We ran B3LYP on tetragonal Ir$_2$WO$_6$ (space group #136) and found that its volume is 11.2 Å³/atom.